Task: estimate the mBEEF result for the (110) facet of W-Ir-Co compound WIrCo2 in Cmcm (film thickness 9.1 Å) (remark: doubtful: it includes the strain energy of another functional's geometry).
Answer: surface energy γ 2.5 J/m^2